Computed values

At the GW (G0W0 from r2SCAN) level, the neutral oxygen vacancy in Cu4La4O4SSe3 (P4mm) (calculated in a cell of 32 atoms) shows a calculated energy separation between the highest filled and lowest empty states of 1.741 eV.
According to HSE06+D3(BJ), the neutral indium vacancy in InHS (P-1) (calculated in a cell of 24 atoms) has a calculated energy separation between the highest filled and lowest empty states of 0.000 eV.
According to HSE06, a zinc atom occupying an indium lattice site in Ga3In2As4Sb (F222) (site fraction 1/6) has a calculated energy separation between the highest filled and lowest empty states of 0.000 eV.
According to r2SCAN+rVV10, a bismuth atom occupying a hafnium lattice site in HfTe5 (hafnium telluride) (Cmcm) (site fraction 1/6) has a calculated energy separation between the highest filled and lowest empty states of 0.000 eV.
According to HSE06, a molybdenum atom occupying a platinum lattice site (site 3 of 3) in PtS (platinum sulfide) (P42/m) (site fraction 1/16) has a calculated energy separation between the highest filled and lowest empty states of 0.531 eV, a total magnetization of the cell of 4 Bohr magnetons and a largest atomic spin magnetic moment of 2.970 Bohr magnetons.
According to r2SCAN+D3(BJ)-ATM, a neutral titanium antisite on the palladium site in Ti2Pd2InSb (titanium palladium indium antimonide) (Fdd2) (calculated in a cell of 24 atoms) (remark: doubtful: the moment doesn't fit the electron count, so bands are partly filled on this k-mesh) has a calculated energy separation between the highest filled and lowest empty states of 0.000 eV.
At the DD-RSH-CAM level, the neutral aluminum vacancy (site 1 of 2) in InAlO3 (indium aluminum oxide) (R3) (calculated in a cell of 40 atoms) shows a calculated energy separation between the highest filled and lowest empty states of 3.268 eV, a total magnetization of the cell of 3 Bohr magnetons and a largest atomic spin magnetic moment of 0.749 Bohr magnetons.
At the HSE06 level, a neutral In vacancy (site 3 of 8) in In8P3As2Sb3 (Cm) (48-atom cell) shows a calculated energy separation between the highest filled and lowest empty states of 0.000 eV and a largest atomic spin magnetic moment of 0.130 Bohr magnetons.
At the LDA level, Pb substituting for Ga (next to 1 As and 3 Sb) in In5Ga2AsSb6 (Cm) (1 in 6) shows a calculated energy separation between the highest filled and lowest empty states of 0.000 eV.
According to HSE06, an indium atom occupying a tin lattice site (site 2 of 2) in Sn2Hf3S5Se5 (P3m1) (site fraction 1/6) has a calculated energy separation between the highest filled and lowest empty states of 0.000 eV.
At the HSE06 level, Te substituting for Zn in ilmenite-type ZnGeO3 (R-3) (1 in 8) shows a calculated energy separation between the highest filled and lowest empty states of 1.506 eV.
At the PBEsol level, a carbon atom occupying a nitrogen lattice site (site 2 of 8) in In5Ga2AlN8 (indium gallium aluminum nitride) (P3m1) (site fraction 1/24) shows a calculated energy separation between the highest filled and lowest empty states of 0.000 eV.
At the B1WC level, a vanadium atom occupying a strontium lattice site in rock-salt SrO (site fraction 1/16) shows a calculated energy separation between the highest filled and lowest empty states of 2.278 eV, a total magnetization of the cell of 3 Bohr magnetons and a largest atomic spin magnetic moment of 2.582 Bohr magnetons.
According to HSE06, the neutral oxygen vacancy in MgLa2VO6 (magnesium lanthanum vanadium oxide) (R-3) (calculated in a cell of 30 atoms) (remark: doubtful: the step to a band edge, which was taken from another method's bands, may not hold here) has a calculated energy separation between the highest filled and lowest empty states of 0.000 eV.
At the HSE06 level, CuSnSb (copper tin antimonide) (F-43m) shows a calculated energy separation between the highest filled and lowest empty states of 0.088 eV.
At the LDA level, the neutral nitrogen vacancy (site 1 of 3) in B3N2P (C222) (calculated in a cell of 72 atoms) shows a calculated energy separation between the highest filled and lowest empty states of 0.000 eV.
At the PBE0 level, the neutral potassium vacancy (12-fold site) in K3NiO2 (potassium nickel oxide) (P42/mnm) (calculated in a cell of 24 atoms) shows a calculated energy separation between the highest filled and lowest empty states of 2.079 eV, a total magnetization of the cell of 5 Bohr magnetons and a largest atomic spin magnetic moment of 1.465 Bohr magnetons.
At the WC level, a ruthenium atom occupying a silver lattice site in chalcopyrite AlAgTe2 (x_Ru = 25%) shows a calculated energy separation between the highest filled and lowest empty states of 0.000 eV.
According to rev-vdW-DF2+U, a nickel atom occupying a bismuth lattice site (site 2 of 2) in BiTaO4 (bismuth tantalum oxide) (P-1) (x_Ni = 25%) has a calculated energy separation between the highest filled and lowest empty states of 0.918 eV.
According to HSE06, Au substituting for Sn in chalcopyrite ZnSnAs2 (I-42d) (25% Au) has a calculated energy separation between the highest filled and lowest empty states of 0.000 eV.
At the rev-vdW-DF2 level, Cd5ZnO6 (C2/m) shows a calculated energy separation between the highest filled and lowest empty states of 0.000 eV.
At the rVV10 level, CuAsSe2 (Pnma) shows a calculated energy separation between the highest filled and lowest empty states of 0.143 eV.
At the r²SCAN level, the neutral sulfur vacancy (site 5 of 5) in MoW3S5Te3 (Pm) (calculated in a cell of 24 atoms) shows a calculated energy separation between the highest filled and lowest empty states of 0.000 eV.
According to PBEsol, Re substituting for Si in FeSi-type RuSi (P213) (1 in 16) has a calculated energy separation between the highest filled and lowest empty states of 0.000 eV.